Simulation summary

1. intermetallic AgCu2Al in P4/mmm, tetragonal: GGA-PBEsol B0 140 GPa
2. TaSn3S5TeSe2 in Pm: rVV10 B0 31 GPa
3. HgZn7S6Te2 in P3m1, trigonal: GGA-PBEsol B0 65 GPa
4. cesium thallium chloride (Cs2TlCl3) in Immm, orthorhombic: HSE B0 14 GPa
5. PtH2Br2 in Cmmm, orthorhombic: r2SCAN+D3(BJ) B0 24 GPa
6. intermetallic WCu2Ni in I4/mmm, tetragonal: GGA-PBEsol B0 235 GPa
7. CaCoRuGe2 in I-4m2: MACE-MPA-0 (machine-learned potential) B0 93 GPa
8. aluminum niobate in P2_12_12, orthorhombic: PET-OMAD-S (machine-learned potential) B0 205 GPa
9. Sr3CaSiGeO8 in C2, monoclinic: HISS B0 93 GPa
10. CaYB2O6 in R-3: HISS B0 103 GPa
11. zinc platinum gallium silicide (Zn4Pt2GaSi) in P-6m2, hexagonal: PET-OMAD-S (machine-learned potential) B0 132 GPa
12. InGaAl2N4 in Cm: PET-OMAD-S (machine-learned potential) B0 174 GPa
13. titanium tantalum germanide (TiTaGe) in I4/mmm, tetragonal: MACE-MPA-0 (machine-learned potential) B0 153 GPa
14. gallium aluminum nitride (Ga2Al3N5) in R3m, rhombohedral: PET-OMAD-S (machine-learned potential) B0 189 GPa
15. PdPt2Te3Se3 in R3, rhombohedral: GGA-PBEsol B0 71 GPa
16. mercury magnesium sulfide (Hg2Mg3S5) in R3m, rhombohedral: PET-OMat-S (machine-learned potential) B0 53 GPa